First-principles data

PBEsol run on Ge5SSe2Te2 (#107) (remark: doubtful: the gap is so narrow that the bands may be inverted) finished: hole conductivity effective mass (directional harmonic mean) = 0.078 m₀
LDA run on K2TiF6 (#225) finished: calculated E_gap = 5.15 eV
PBEsol run on Pt7Cu (Fm-3m) finished: bulk resistivity at room temperature = 8.3 μΩ·cm
rev-vdW-DF2 run on Sb4GaNAs4 (#82) finished: heat of formation = 0.24 eV/atom
HSE12s run on ScAg2GaS4 (#82) finished: ΘD (elastic) = 231.1 K
r2SCAN run on ScZn3 (#194) finished: heat of formation = -0.33 eV/atom
r2SCAN+D3(BJ) run on 1T-PtS2 (#164) finished: calculated E_gap = 0.76 eV [observed: band gap 0.95 eV (layer-type structure)]
PBEsol run on Ca3Sn2O7 (#65) finished: cell volume per atom = 13.5 Å³/atom
optB86b-vdW run on Rb2LuScS4 (#164) finished: heat of formation = -1.97 eV/atom
SevenNet-l3i5 (machine-learned potential) run on Cu2MgSiO4 (#12) (remark: without LO-TO splitting) finished: highest-frequency Γ mode without LO–TO splitting = 755 1/cm
r2SCAN run on Na2MgSnSe4 (#82) finished: heat of formation = -1.06 eV/atom
PBEsol+U+D3(BJ)-ATM run on LuScCu2O2Te2 (#99) finished: hole conductivity effective mass (directional harmonic mean) = 0.380 m₀, shear modulus (VRH average) = 43.64 GPa, Hill-averaged Young's modulus = 113.8 GPa, elastic stiffness constant C11 = 190.2 GPa, elastic stiffness constant C12 = 58.18 GPa